DFT results

* gaseous TaCl(OMe), name: chloro(methoxo)tantalum: PBE0-D3(BJ)//ωB97X-D3(BJ) (remark: a ground state's spin is unsure) electronic energy of the quartet relative to the doublet -0.14 eV
* CH2C(OH)CHCO on Pt(111): RPBE//rev-vdW-DF2 (remark: the same calculation in rev-vdW-DF2 missed its lab check on binding energies) harmonic free energy of adsorption at 10 Pa (200 °C) 0.09 eV, harmonic free energy of adsorption at 10 Pa (300 °C) 0.41 eV, harmonic free energy of adsorption at 10 Pa (400 °C) 0.72 eV
* dissociative electron ionisation of an isolated SOCl2 molecule into SCl2⁺, atomic oxygen and 2 outgoing electrons: B2GP-PLYP-D3(BJ)//ωB97X-D3(BJ) (remark: not checked against measurements) thermochemical threshold energy at 0 K 13.70 eV
* Al(CH3CH(CH2)CH3)2(CH3CH(CH3)O) adsorbed on Al-terminated γ-TiAl(110): optB88-vdW//rev-vdW-DF2 (remark: the same calculation in rev-vdW-DF2 missed its lab check on binding energies; some starts fell apart, so it may be short-lived) harmonic free energy of adsorption at 10 Pa (200 °C) -0.59 eV, harmonic free energy of adsorption at 10 Pa (300 °C) -0.27 eV, harmonic free energy of adsorption at 10 Pa (400 °C) 0.05 eV
* CuGe4Zr2 (Cmcm), r²SCAN geometry, c < a < b setting: LAK + Boltzmann transport with a constant mean free path (remark: not checked against measurements) transverse orbital magnetoresistance Δρ/ρ (averaged over three axes, with field times mean free path at 100 T nm) 3.4 %, transverse orbital magnetoresistance Δρ/ρ (averaged over three axes, with field times mean free path at 1000 T nm) 76 %, longitudinal orbital magnetoresistance Δρ/ρ (averaged over three axes, with field times mean free path at 100 T nm) 1.7 %, longitudinal orbital magnetoresistance Δρ/ρ (averaged over three axes, with field times mean free path at 1000 T nm) 20 %
* Si-N bond-breaking reaction in wet etching of silicon nitride by aqueous F⁻ (cluster model Si(NH2)2F-NHSiH3), no further explicit waters, etchant at 1 mol/L, associative path: DLPNO-CCSD(T)/CBS//B3LYP-D4 plus ωB97M-V/SMD solvation (remark: this method missed its lab check; with so few waters the separated reactants lie too high, so the etchant seems too reactive; ωB97M-V's Si-N barriers are far below those from measured etch rates) Gibbs energy barrier at 25 °C (largest rise from the reactants or any minimum reached first) 124.6 kJ/mol, log10 of the Eyring rate per bond in s⁻¹ (25 °C, 1 mol/L of etchant) -9.0
* clean Cu2O(111), ordered monolayer of the thiol C6HF5S (R-SH → RS* + H*, R = pentafluorophenyl, H* on a surface anion): rev-vdW-DF2 (remark: not checked against measurements; a non-stoichiometric surface may be more stable; a small difference, which magnifies errors; at one density or more, the molecules pull a cation off the surface, and may etch it; at one density or more, includes a rearrangement of the surface) reaction energy per added molecule (on going from 2.15 to 3.23 per nm², negative if favourable) -1.9 eV
* asymmetric 45.0° grain boundary (4 -4 1)/(-1 -14 10) (Σ99) in fcc Cu: r²SCAN radius of the largest interstitial hole, to the nearest nucleus 2.02 Å
* polar orthorhombic (Pca21) HfO2 with La on 6.25% of the cation sites and Ta on 6.25% of the cation sites, (001) film at 0% biaxial strain, one quasi-random Hf28La2Ta2O64 cell: PBEsol (remark: not checked against measurements) computed band gap (counting any defect levels) 3.67 eV
* (001) surface of SnF4, reaction Sn(acac)2* + F* + Hacac(g) → Sn(acac)3* + HF(g) at a top Sn atom (originally bonded to 6 F), lateral cell area of 1.65 nm²: RPBE//r2SCAN+rVV10 (remark: not checked against measurements; a state may be metastable; crowded by its periodic images) reaction energy of the ligand's uptake 1.63 eV
* amorphous InGaZnO_x (In/Ga/Zn molar ratio 1/4/1), O vacancy (charge +1; the missing O was bonded to 1 In and 1 Ga; nearest metals Ga at 1.9 Å, In at 1.9 Å, Ga at 2.7 Å, Zn at 3.0 Å and Ga at 3.6 Å): r²SCAN (remark: not checked against measurements; a learned potential made the glass; this form is never the stable one in HSE06) standard deviation of the whole ESR pattern from In, Ga and H hyperfine splittings 181.2 mT, standard deviation of the whole ESR pattern from In, Ga and H hyperfine splittings (without the nucleus that adds most) 52.0 mT, participation ratio of the spin (as a share of a cell of about 170 atoms) 0.045
* IGZO (P2/m), gallium vacancy (VGa), ordered cation arrangement, most stable geometry at each charge q: HSE06 (remark: not checked against measurements) lowest principal value of the elastic dipole (positive if it expands the crystal) (charge -3, Fermi level at the valence band top) -0.5 eV, middle principal value of the elastic dipole (positive if it expands the crystal) (charge -3, Fermi level at the valence band top) 9.9 eV, highest principal value of the elastic dipole (positive if it expands the crystal) (charge -3, Fermi level at the valence band top) 16.4 eV
* gaseous InH3(PH3), name: trihydrido(phosphine)indium: binary-encounter-Bethe (BEB) theory on Hartree-Fock orbitals with an ωB97M-V threshold (remark: not checked against measurements) total electron-impact ionization cross section at 10 eV 0.0510 Å², total electron-impact ionization cross section at 12 eV 0.883 Å², total electron-impact ionization cross section at 15 eV 2.28 Å², total electron-impact ionization cross section at 20 eV 4.72 Å², total electron-impact ionization cross section at 30 eV 7.74 Å², total electron-impact ionization cross section at 50 eV 9.95 Å²
* bare Ru(0001) surface, reacted HCl (split into Cl (on Ru) and H (on Ru)), surface coverage 0.99 nm⁻²: r2SCAN on r2SCAN+rVV10 geometries (remark: other products may be lower) work function with the adsorbate 4.99 eV
* AsGa2Rh5 (Pbam), r²SCAN geometry, c < a < b setting: r2SCAN + Boltzmann transport with a constant mean free path (remark: not checked against measurements) transverse orbital magnetoresistance Δρ/ρ (averaged over three axes, with field times mean free path at 100 T nm) 2.4 %, transverse orbital magnetoresistance Δρ/ρ (averaged over three axes, with field times mean free path at 1000 T nm) 55 %, longitudinal orbital magnetoresistance Δρ/ρ (averaged over three axes, with field times mean free path at 100 T nm) 1.2 %, longitudinal orbital magnetoresistance Δρ/ρ (averaged over three axes, with field times mean free path at 1000 T nm) 23 %
* H-saturated Ge(100)-2×1 (two H per dimer, one on each Ge), band of the C-H stretch of CH2 bonded to C and N (the higher in wavenumber of 2 such; one mode per cell) at the reacting site after the step Ge-H* + Hf(NEtMe)4 → Ge-Hf(NEtMe)3* + HNEtMe, lateral cell size 1.3 nm²: r2SCAN+rVV10 (remark: not checked against measurements; this method's intensities are noisy on Si and Ge, and weak ones by twofold or more; the product may have lower forms) infrared intensity (per cell, field normal to the surface) 1.0 km/mol
* SiBr2Cl surface species on C54-TiSi2(131) with Si and Ti in the outermost layer (axis lengths a < b < c): rev-vdW-DF2 shortest bond from adsorbate Si to surface Ti 2.54 Å, shortest bond from adsorbate Si to surface Si 2.84 Å, shortest bond from adsorbate Br to surface Ti 2.53 Å, Cl-Si bond length within the adsorbate 2.09 Å, longest Si-Br bond length within the adsorbate 2.61 Å
* NiAl(001)/PbTiO3(001)/NiAl(001) capacitor (P4mm film, Ni-terminated electrodes) under short-circuit boundary conditions, abrupt interfaces, CsCl-type NiAl strained to match a single-domain, TiO2-terminated film of 17 cation planes, numbered from the film face carrying negative bound charge: r2SCAN+rVV10 (remark: not checked against measurements) density of states at the Fermi level in cation plane 1 0.024 per eV per cation, density of states at the Fermi level in cation plane 2 0.00099 per eV per cation, density of states at the Fermi level in cation plane 3 0.00090 per eV per cation, density of states at the Fermi level in cation plane 4 5.7e-05 per eV per cation, density of states at the Fermi level in cation plane 5 2.7e-05 per eV per cation, density of states at the Fermi level in cation plane 6 1e-05 per eV per cation
* gas-phase dissociative electron attachment e⁻ + SiMe3(CF3) → SiMe3 + CF3⁻: ωB97M-V//ωB97X-D3(BJ) (remark: not checked against measurements) thermochemical threshold energy at 0 K 2.32 eV
* a-SiO2 in the dried state (surface concentration of free OH: 1.4/nm²) with Si sites that are strained and exposed, reaction AsH3 → AsH2* + H* (opening one of the surface's Si-O bonds), lateral cell area: 1.45 nm²: HSE06-D3(BJ)//r2SCAN+rVV10 (remark: r2SCAN+rVV10 missed its lab check on barriers; one patch of a glass that a learned potential made; the slab has a lower form) activation barrier (from the adsorbed state) 1.34 eV, transition-state energy (relative to the separated reactants) 0.83 eV
* gas-phase dissociative electron attachment e⁻ + Rh(cod) → Rh⁻ + cod, cod: 1,5-cyclooctadiene: B2GP-PLYP-D3(BJ)//ωB97X-D3(BJ) (remark: not checked against measurements; an atom's spin-orbit lowering may be too small) thermochemical threshold energy at 0 K 2.15 eV
* amorphous oxide of In and Ga in the atomic ratio 1:1, In atom (with a share of the trapped electrons; neighbours O at 2.06, 2.20, 2.32, 2.38 and 2.46 Å; nearest metal In at 2.96 Å; 2.99 Å from the defect) at interstitial H (charge -1; as a hydroxyl; nearest metals In at 2.4 Å, In at 2.5 Å, Ga at 2.8 Å, In at 2.9 Å and In at 3.0 Å): LAK ΔSCF on r2SCAN geometries (remark: not checked against measurements; a learned potential made the glass; it may ionize in a larger cell; metals trap two of the electrons, and in HSE06 such forms are almost never as stable as charge +1; includes a lasting rearrangement of the glass; without the cell's charged background, about 0.2 eV higher per unit of positive charge) core-level In 3d binding-energy shift (relative to its element's mean in the defect-free film) -0.70 eV
* monoclinic (P21/c) Hf0.5Zr0.5O2 with Y on 12.5% of the cation sites and compensating vacancies on 3.12% of the O sites, clamped to the polar phase's (111) plane at +2% biaxial strain, in its own lowest orientation, one quasi-random Hf14Zr14Y4O62 cell: HSE06 on r2SCAN+rVV10 geometries (remark: not checked against measurements) computed band gap (counting any defect levels) 5.17 eV
* elementary step SiClN(CH3)2* → N(CH3)2* + SiCl* on Si-terminated RhSi(011) in the MnP structure (b < a < c setting): rev-vdW-DF2 (remark: not checked against measurements) reaction energy (each species adsorbed separately) 0.61 eV
* nitrided SiO2 on (110) silicon, Si dangling bond (backed by three Si, a centre of the Pb family) (charge 0; spin moment 1 μB; 1.0 Å into the Si from the interface; nearest its centre are Si at 0.0 Å, Si at 2.3 Å and Si at 2.3 Å) in a stack: PBEsol on HSE06 geometries (remark: atoms' shifts narrowly missed their lab check; one small model of the interface) initial-state Si 2p binding-energy shift caused by the defect (one atom 0.0 Å from the defect's centre) 0.12 eV, initial-state Si 2p binding-energy shift caused by the defect (mean over 2 atoms 2.3 Å from the defect's centre, the lower in value of 2 sorts there) 0.00 eV, initial-state Si 2p binding-energy shift caused by the defect (one atom 2.3 Å from the defect's centre, the higher in value of 2 sorts there) 0.06 eV, initial-state O 1s binding-energy shift caused by the defect (one atom 3.2 Å from the defect's centre) -0.01 eV, initial-state O 1s binding-energy shift caused by the defect (one atom 3.4 Å from the defect's centre) 0.01 eV, initial-state Si 2p binding-energy shift caused by the defect (one atom 3.7 Å from the defect's centre) 0.05 eV
* niobium trialuminide (I4/mmm), niobium antisite on the aluminum site (NbAl), 4d Wyckoff site of Al, TiAl3 structure type, Pearson symbol tI8: r²SCAN relaxation volume (256-site supercell) 7.2 Å³, distance from the defect atom to the nearest Al atom 2.77 Å
* aluminum arsenide (F-43m), (111)[11-2] shear loading, all other σij = 0: r²SCAN strain energy (at 1.4% shear strain) 0.5 meV/atom, strain energy (at 3.5% shear strain) 3.1 meV/atom, strain energy (at 7% shear strain) 11.8 meV/atom, strain energy (at 10.5% shear strain) 25.6 meV/atom, strain energy (at 14% shear strain) 43.7 meV/atom, strain energy (at 17.5% shear strain) 65.6 meV/atom
* Si0.5Ge0.5(100)-(2×1), with one Cl on each dimer atom, reaction BCl3 → BCl2* + Cl* (with further changes of bonds, opening one of the surface's Si-Ge bonds), 1.22 nm² cell, gas at 10 Pa: transition-state theory on ωB97M-V//r2SCAN+rVV10 (remark: r2SCAN+rVV10 missed its lab check on sticking probabilities; one random arrangement of the alloy; other bonds change too; the product can fall back, so it assumes a further step that takes 1 s) log10 of the net rate per site in s⁻¹, ignoring competing reactions (150 °C) -23.0, log10 of the net rate per site in s⁻¹, ignoring competing reactions (250 °C) -21.1, log10 of the net rate per site in s⁻¹, ignoring competing reactions (350 °C) -19.8, log10 of the net rate per site in s⁻¹, ignoring competing reactions (450 °C) -18.9
* gas-phase reaction Hf(OEt)4 + NH3 → Hf(NH2)(OEt)3 + EtOH: transition-state theory on r2SCAN-D4//PBE0-D3(BJ) (remark: not checked against measurements; the saddle lies below the separated products; the barrier from the reactants' complex may be much higher) log10 of the rate per molecule in s⁻¹ under 100 Pa of the co-reactant (200 °C) -3.2, log10 of the rate per molecule in s⁻¹ under 100 Pa of the co-reactant (300 °C) -2.4, log10 of the rate per molecule in s⁻¹ under 100 Pa of the co-reactant (400 °C) -1.9
* dissociative electron capture by gaseous FeOCl to give FeO + Cl⁻: r2SCAN-D4//ωB97X-D3(BJ) (remark: not checked against measurements; the double hybrid and the other functionals disagree; a ground state's spin is unsure) thermochemical threshold energy at 0 K 0.46 eV
* amorphous In-Ga-Zn oxide (In:Ga:Zn = 3:2:1), Ga atom (bonded to 5 O; to 4 O without the defect; 3.54 Å from the defect) at an O vacancy (charge +2; the missing O was bonded to 2 In and 2 Ga; nearest metals In at 2.2 Å, Ga at 2.2 Å, Ga at 2.3 Å, In at 2.4 Å and In at 3.0 Å): r²SCAN (remark: not checked against measurements; a learned potential made the glass; includes a lasting rearrangement of the glass; without the cell's charged background, about 0.2 eV higher per unit of positive charge; with the core hole its sign may differ) initial-state Ga 1s binding-energy shift (relative to its element's mean in the defect-free film) -0.10 eV, initial-state Ga 1s binding-energy shift (relative to the same atom without the defect) -0.16 eV
* gaseous Zr(MeCp)Me(OMe)⁻, singlet, anion of: methoxo(methyl)(methylcyclopentadienyl)zirconium: ωB97X-D3(BJ) Hirshfeld charge on the Zr atom 0.23 e, Hirshfeld charge on the methylcyclopentadienyl ligand -0.52 e, Hirshfeld charge on the methyl ligand -0.37 e, Hirshfeld charge on the methoxo ligand -0.35 e